Calculations on an O atom (neighbours Ga at 1.82 Å (which has 4 O), Ga at 1.87 Å (4 O), Ga at 1.99 Å (5 O)) in a-InGaZnO (In:Ga:Zn = 1:4:1) (defect-free, quenched sample 1, 1 eV broadening, energy scale calibrated to ZnO's measured peak) with r2SCAN with a full core hole (remark: such values missed their lab check; a learned potential made the glass) yield an oxygen K-edge photoabsorption onset (defined by σ reaching 0.25 Mb) of 532.79 eV, an O K-edge XAS centroid (528–548 eV) of 538.93 eV, a photon energy of the 1st of 2 absorption maxima at the oxygen K edge of 535.1 eV and a hν at the 2nd of 2 O K-edge absorption maxima of 539.6 eV.
With r2SCAN+rVV10, we obtain for the reaction O-H* + AlMe2Cl → O-AlMeCl* + CH4 (first ligand exchange) on non-crystalline HfO2 bearing 6.7 surface OH groups per nm² (1.19 nm² cell) (remark: includes a rearrangement of the surface; one patch of a glass that a learned potential made; other bonds change too) a ZPE contribution to the adsorption energy of the intact reactant of 0.08 eV.
Calculations on the reactant complex of the gas-phase oxidative addition CuCp + CH3CH2I → Cu(C2H5)CpI (singlet) with ωB97X-D3(BJ) yield a ΔS with respect to the free reactants at 298 K and 1 bar of -140.2 J/(mol K) and a sum of Hirshfeld atomic charges Σq over the fragment from reactant 1 of -0.17 e.
Calculations on an O atom (bonded to 3 Al at 1.73 to 1.86 Å; 2.7 Å from the defect's centre; 4.4 Å into the amorphous Al2O3 from the interface) at an O vacancy with added H (charge +3; 2.6 Å into the amorphous Al2O3 from the interface) in a stack of amorphous Al2O3 on amorphous InGaZn4O7 with r2SCAN ΔSCF on HSE06 geometries (remark: atoms' shifts narrowly missed their lab check; one small model of the interface; includes a wider rearrangement of the stack; atoms move off their sites; the passivant doesn't stay bonded at the defect) yield an oxygen 1s binding energy minus its average over the interior of the amorphous Al2O3 lacking the defect of 1.06 eV.
With HSE06, we obtain for N_O-N_O in rutile GeO2 in P4_2/mnm, #136 (charge -1, spin 1/2, about C1 symmetry, nucleus: O with 3 Ge at 1.85 to 1.91 Å, 2.71 Å from the atom with the most spin) a ¹⁷O A-tensor eigenvalue of smallest magnitude of -0.60 MHz, a ¹⁷O A-tensor eigenvalue of intermediate magnitude of -0.89 MHz, an oxygen-17 hyperfine interaction tensor eigenvalue farthest from zero of -8.35 MHz and a core contribution to the ¹⁷O Fermi contact term of 1.67 MHz.
Calculations on Y_Al-N_i in wurtzite AlN in P6_3mc, #186 (charge 0, spin 1/2, about Cs symmetry, nucleus: Al with 4 N at 1.79 to 1.88 Å, 1.79 Å from the atom with the most spin, mean of 2 alike) with r2SCAN on HSE06 geometries (remark: the isotropic part lacks core polarization) yield an a_iso(²⁷Al) of 32.3 MHz and a b(²⁷Al) = (A∥ − A_iso)/2 of 6.69 MHz.
With HSE06 ΔSCF, we obtain for a Si atom (bonded to 1 F at 1.60 Å and 3 Si at 2.34 to 2.36 Å; bonded to the added F; 0.8 Å into the Si from the interface) at a Si dangling bond (backed by three Si, a centre of the Pb family) with added F (charge 0; 0.1 Å into the Si from the interface) in a stack of SiO2/Si(110) stack (remark: atoms' shifts narrowly missed their lab check; one small model of the interface; the frozen core made Si's shifts 12% too large in test molecules) a binding-energy shift of the Si 2p photoemission line from its mean position in the defect-free Si interior of 0.86 eV.
With HSE06 on r2SCAN geometries, we obtain for the 60 Zn atoms in amorphous gallium-zinc oxide (1:5 Ga:Zn) (defect-free, quenched sample 5) (remark: such values missed their lab check; a learned potential made the glass) a mean absolute ⁶⁷Zn quadrupolar coupling constant C_Q over all sites of 23.8 MHz, a ⟨abs(C_Q)⟩ of ⁶⁷Zn over the 52 sites with 4 Zn–O bonds each of 23.3 MHz and a ⟨abs(C_Q)⟩ of ⁶⁷Zn over the 6 sites with 5 Zn–O bonds each of 19.1 MHz.
Calculations on a 2-atom rhenium nucleus on the surface of monolayer WS2 (lowest form found, unreacted with the surface) with r2SCAN+rVV10 (remark: this method missed its lab check; rests on an intact structure that is metastable against reacting with the surface) yield an energy per atom relative to the bulk metal of 5.14 eV and an energy released per atom on forming the adsorbed cluster from free gas-phase atoms (positive if exothermic) of 2.82 eV.
With PBEsol ΔSCF on r2SCAN+rVV10 geometries, we obtain for an F atom (in F4Mo; bonded to Mo, and to Ta of the surface; one of 2 alike) of reacted MoF6 (split into F4Mo (on Ta) and 2 × F (on Ta)) on bare θ-TaN(0001), ending in Ta (coverage 1.12 per nm²) (remark: its lab check passed, but had no case like this; the surface is metastable, as it has a lower form; other products may be lower) a F 1s core-level binding energy (CLBE, Fermi-level reference, aligned to one measured peak) of 685.11 eV.
With HSE06, we obtain for the Br_O defect in B-Ta2O5 in C2/c, #15 (on the 4e site with 2 Ta neighbours at a mean 1.91 Å) a minimum Br–O interatomic distance in charge state +7 of 1.71 Å and a distance of the Br atom from the lattice site, charge +7 of 2.20 Å.
With rev-vdW-DF2, we obtain for the H/Ru(10-10) penetration TS (the most weakly bound atom of an adsorbed layer of 14.4 H atoms/nm² (10 per cell), with the others left on the surface, between its most stable site up to 2.15 Å deep and that 2.15 to 4.3 Å deep) a maximum displacement d_max of any host atom in response to all H in the supercell of 0.14 Å and a host deformation energy E_def (per cell, all H atoms combined) of 0.57 eV.